Simulation summary

Task: estimate the hybrid DFT (HSE06) result for V_P^× (site 3 of 3) in In5P3AsSb (Cm, monoclinic) (pure-element reservoirs, 30-atom supercell) (remark: doubtful: it includes the strain energy of another functional's geometry).
Answer: defect formation energy 2.99 eV

Task: estimate the r2SCAN+rVV10 result for V_O^× (site 2 of 3) in a sheet of copper germanate (pure-element reservoirs, 30-atom supercell) (remark: not the ground state; doubtful: it includes the strain energy of another functional's geometry).
Answer: defect formation energy 3.62 eV

Q: What does DFT-PBEsol give for Te_Hg^× (site 2 of 3) in Cd4Hg3Te7 (Imm2, orthorhombic) (pure-element reservoirs, 28-atom supercell)?
A: The defect formation energy is 1.55 eV.

Task: estimate the AM05 result for a neutral Te vacancy (next to 4 Zn) in MgZn6Se5Te2 (R3m) (42-atom cell, from the pure elements) (remark: doubtful: it includes the strain energy of another functional's geometry).
Answer: defect formation energy 2.81 eV

Task: estimate the MACE-MPA-0 (machine-learned potential) result for V_Se^× in KScSeTe (R3m, rhombohedral) (pure-element reservoirs, 28-atom supercell).
Answer: defect formation energy 3.58 eV

Task: estimate the vdW-DF2 result for V_O^× (3-fold site) in La2ScPdO6 (C2/m, monoclinic) (pure-element reservoirs, 30-atom supercell) (remark: doubtful: it includes the strain energy of another functional's geometry).
Answer: defect formation energy 2.69 eV

Task: estimate the hybrid DFT (HSE06) result for Pt_Ti^× in ZrTi2Pt9 (P4/mmm, tetragonal) (pure-element reservoirs, 24-atom supercell) (remark: doubtful: it includes the strain energy of another functional's geometry).
Answer: defect formation energy 3.65 eV

Q: What does hybrid DFT (HSE06) give for a neutral O vacancy (site 2 of 3) in KCrC4H4O10 (C2/m) (40-atom cell, from the pure elements)?
A: The defect formation energy is 4.45 eV.

Task: estimate the DFT-PBEsol result for Sr_i^× in SrRhCoO6 (P312, trigonal) (pure-element reservoirs, 27-atom supercell).
Answer: defect formation energy -4.15 eV

Task: estimate the DFT-PBEsol result for V_C^× in KAg3CdC6N6 (P312, trigonal) (pure-element reservoirs, 34-atom supercell) (remark: doubtful: it relaxed to a cell whose proportions differ from the given one's by over 8%).
Answer: defect formation energy 3.40 eV

Task: estimate the PET-OMat-S (machine-learned potential) result for Pt_i^× in Sr2RhPt3Si4 (P-4m2, tetragonal) (pure-element reservoirs, 30-atom supercell).
Answer: defect formation energy 1.50 eV

Task: estimate the hybrid DFT (HSE06) result for V_S^× (6-fold site) in Cs2BaSn2S4 (C2/m, monoclinic) (pure-element reservoirs, 27-atom supercell) (remark: doubtful: it includes the strain energy of another functional's geometry).
Answer: defect formation energy 2.20 eV

Q: What does hybrid DFT (HSE06) give for Pt_Ir^× (4-fold site) in Sr2Ir3PtGa4 (P-4m2, tetragonal) (pure-element reservoirs, 30-atom supercell) (remark: doubtful: it includes the strain energy of another functional's geometry)?
A: The defect formation energy is -0.69 eV.

Task: estimate the hybrid DFT (HSE06) result for V_S^× (site 1 of 2) in CsRbNa2S2 (P4mm, tetragonal) (pure-element reservoirs, 48-atom supercell) (remark: doubtful: it includes the strain energy of another functional's geometry).
Answer: defect formation energy 4.35 eV

Q: What does MACE-MPA-0 (machine-learned potential) give for a neutral Co vacancy (next to 12 Co) in IrCo7 (Fm-3m) (32-atom cell, Ir-rich)?
A: The defect formation energy is 1.68 eV.

Task: estimate the PET-OMat-S (machine-learned potential) result for C_i^× in RhCu7 (Fm-3m, cubic) (32-atom simulation cell, Rh-rich chemical potentials).
Answer: defect formation energy 1.55 eV

Task: estimate the rev-vdW-DF2 result for H_i^× in HfPt4Se10 (P-3m1, trigonal) (pure-element reservoirs, 45-atom supercell) (remark: doubtful: it includes the strain energy of another functional's geometry).
Answer: defect formation energy 1.01 eV

Q: What does r2SCAN-L give for V_P^× (site 2 of 3) in In2NP (Cm, monoclinic) (pure-element reservoirs, 36-atom supercell) (remark: doubtful: it includes the strain energy of another functional's geometry)?
A: The defect formation energy is 1.35 eV.

Task: estimate the hybrid DFT (HSE06) result for P_i^× in In4Al2NP5 (Pm, monoclinic) (pure-element reservoirs, 24-atom supercell) (remark: doubtful: it includes the strain energy of another functional's geometry).
Answer: defect formation energy 1.92 eV

Task: estimate the PET-OMat-S (machine-learned potential) result for Vac_Te^× in VPt2Se4Te2 (C2/m, monoclinic) (pure-element reservoirs, 27-atom supercell) (remark: doubtful: it includes the strain energy of another functional's geometry).
Answer: defect formation energy 1.33 eV

Task: estimate the rVV10 result for a neutral Se-on-Te antisite (site 1 of 4) in Mo2VSe2Te4 (P3m1) (36-atom cell, from the pure elements).
Answer: defect formation energy -0.63 eV

Task: estimate the DFT (LDA) result for V_Au^× (site 3 of 3) in Sr2MgAu4Ge3 (P-4m2, tetragonal) (pure-element reservoirs, 30-atom supercell) (remark: doubtful: it includes the strain energy of another functional's geometry).
Answer: defect formation energy 1.62 eV

Task: estimate the DFT (r2SCAN) result for V_N^× in Zr5BN4 (I4/m, tetragonal) (pure-element reservoirs, 30-atom supercell).
Answer: defect formation energy 3.56 eV

Task: estimate the hybrid DFT (HSE06) result for Sb_Ga^× (site 3 of 3) in Ga6AsSb5 (C2, monoclinic) (pure-element reservoirs, 36-atom supercell) (remark: doubtful: it includes the strain energy of another functional's geometry).
Answer: defect formation energy 2.27 eV

Q: What does hybrid DFT (HSE06) give for V_Ge^× in La3CoGa3Ge2 (P31m, trigonal) (pure-element reservoirs, 27-atom supercell) (remark: doubtful: it includes the strain energy of another functional's geometry)?
A: The defect formation energy is 1.63 eV.

Task: estimate the DFT (r2SCAN) result for H_i^× in TaNb5P6 (C2, monoclinic) (pure-element reservoirs, 36-atom supercell).
Answer: defect formation energy -0.22 eV

Task: estimate the hybrid DFT (HSE06) result for V_Se^× (site 8 of 8) in Cd7ZnSe8 (Cm, monoclinic) (pure-element reservoirs, 32-atom supercell).
Answer: defect formation energy 2.97 eV

Q: What does r2SCAN+rVV10 give for a neutral Cl interstitial in AgTl2CrCl6 (C2/m) (30-atom cell, from the pure elements) (remark: doubtful: it includes the strain energy of another functional's geometry)?
A: The defect formation energy is 0.71 eV.

Task: estimate the r2SCAN+D3(BJ) result for a neutral O interstitial in Ti3S5Te (P3m1) (36-atom cell, from the pure elements).
Answer: defect formation energy -0.70 eV

Q: What does DFT-PBEsol give for V_Se^× (site 2 of 3) in Pb7Se6Te (P-1, triclinic) (pure-element reservoirs, 28-atom supercell)?
A: The defect formation energy is 2.19 eV.

Q: What does DFT (r2SCAN) give for a neutral Mg-on-In antisite in Mg5In (Cmmm) (36-atom cell, In-rich)?
A: The defect formation energy is 0.66 eV.

Q: What does DFT (r2SCAN) give for Ga_Cu^× (next to 7 Cu, 4 Ga and 1 Ge) in Cu4GaGe (C2/m, monoclinic) (pure-element reservoirs, 24-atom supercell)?
A: The defect formation energy is 0.50 eV.